{"compound": "Zr3WN6", "space_group": "Ibca", "method": "HSE06", "calculated min. direct gap [eV]": 1.56, "calculated energy gap including spin-orbit interaction [eV]": 1.52}
{"compound": "calcium metaniobate", "space_group": "C2/m, no. 12", "method": "r²SCAN", "ρ [g cm⁻³]": 4.31, "energy above the convex hull of competing phases [meV per atom]": 16, "cohesive energy Ec [eV/atom]": 6.67, "expt.": "CaNb2O6 (Pbcn): density = 4.72 g/cm³"}
{"compound": "RuIr8As23", "space_group": "Pm", "method": "r²SCAN", "E_f [eV/atom]": -0.4}
{"compound": "β-lead(II) oxide", "method": "vdW-DF-cx", "E_f [eV/atom]": -1.1, "expt.": "formation enthalpy = -217.3 kJ/mol, or -1.126 eV/atom (massicot, 298 K)"}
{"compound": "PuCuAl", "space_group": "P-62m, no. 189", "method": "r²SCAN", "maximum local magnetic moment [Bohr magnetons]": 4.93, "magnetization [T]": 0.00, "absolute spin polarisation at the Fermi level [%]": 0.00, "FM stabilisation energy against the most favourable competing order [meV per magnetic atom]": -27}
{"compound": "La2RhAu", "space_group": "P21/m", "system": "(001) surface", "method": "r²SCAN", "surface energy σ [J/m2]": 0.9}
{"compound": "Be2Sn2As3P", "space_group": "C2", "method": "r2SCAN+rVV10", "E_f [eV/atom]": -0.3}
{"compound": "La2MgPdO6", "space_group": "P21/c, no. 14", "method": "HSE06", "volume [Å³ per atom]": 12}
{"compound": "orthorhombic CrVO4", "space_group": "Cmcm", "method": "HSE06", "net magnetic moment μ [μB per atom]": 0.0}
{"compound": "BiScS2", "space_group": "P21/m, no. 11", "system": "(11-1)-oriented surface", "method": "r2SCAN+rVV10", "WF [eV]": 4.4}
{"compound": "BaSc2Te4", "space_group": "Pnma, no. 62", "system": "magnesium on the scandium site", "method": "the study of a defect (r2SCAN+rVV10, against HSE06's band edges)", "mid-gap defect formation energy in the most favourable chemical-potential limit [eV]": 0.02}
{"compound": "Li2RhIn", "space_group": "F-43m, no. 216", "system": "(221)-oriented surface", "method": "r²SCAN", "surface energy σ [J/m2]": 1.0}